Tin diffusion by exchange with a vacancy in ZrN (space group Fm-3m, No. 225) (N-site substitutional–vacancy pair, vacancy also on the N site) was studied in RPBE on r2SCAN geometries (remark: not checked against measurements; activation energies built on it missed their lab check), where its barrier to long-range 3D migration equals 2.80 eV and its highest saddle-point energy for solute jumps, relative to the most stable solute–vacancy pair equals 2.24 eV. Within DD-PBE0 + transition-state theory with r2SCAN prefactors, H_i in a-In-Ga-O (In:Ga = 2:1) (sample #1, 180 atoms) (remark: a learned potential made the glass; the activation energy is too high, to judge by measurements) is found to have a common logarithm of the defect's diffusion coefficient in cm² s⁻¹, charge state +1, 100 °C of -18.4, a common logarithm of the defect's diffusion coefficient in cm² s⁻¹, charge state +1, 200 °C of -14.8, a common logarithm of the defect's diffusion coefficient in cm² s⁻¹, charge state +1, 300 °C of -12.5 and a common logarithm of the defect's diffusion coefficient in cm² s⁻¹, charge state +1, 400 °C of -10.9. antipolar orthorhombic Pbca ZrO2 with a gadolinium cation fraction of 6.25% and a compensating oxygen-vacancy concentration of 1.56% of O sites (epitaxially strained to the (001) plane of the polar phase at +1% biaxial strain, in its own lowest-energy orientation, single Zr30Gd2O63 SQS) was studied in r2SCAN+rVV10 (remark: not checked against measurements), where its energy difference from the polar Pca2_1 film, E − E_film(Pca2_1) equals -11.9 meV per formula unit. Within transition-state theory on r2SCAN+rVV10, the reaction AsH3(g) → AsH2* + H* (dissociative adsorption) at the two atoms of one dimer (bare Si and bare Si) on Cl-terminated Si(001)-(2×1) except at the reaction site (2.36 nm² surface cell) (remark: this method missed its lab check on barriers) is found to have a log10 of the surface reaction rate constant in s⁻¹, starting from the adsorbed state, at 400 °C of 9.2, a log10 of the surface reaction rate constant in s⁻¹, starting from the adsorbed state, at 600 °C of 10.0, a log10 of the surface reaction rate constant in s⁻¹, starting from the adsorbed state, at 800 °C of 10.5 and a log10 of the surface reaction rate constant in s⁻¹, starting from the adsorbed state, at 1000 °C of 10.9.